r2SCAN ΔSCF on r2SCAN+rVV10 geometries gives a surface Co atom (bonded to 9 Co, and to Cl of the adsorbate; 0.1 Å above the adsorbate-free surface's top heavy atom; one of 6 alike) beside the adsorbed product of the step SiH2Cl* → SiH2* + Cl* (earlier: SiH2Cl2 dissociates at its bond to Cl) on clean Co(0001) (coverage 1.19 per nm²) (remark: its lab check passed, but had no case like this; the product may have lower forms; about the mean of a spin-split line) an EB(Co 2p3/2) − EB(substrate Co 2p3/2) of -0.10 eV, a Co 2p3/2 initial-state shift vs. the substrate line of -0.12 eV and a screening component of the substrate-referenced cobalt 2p3/2 binding-energy shift of 0.02 eV.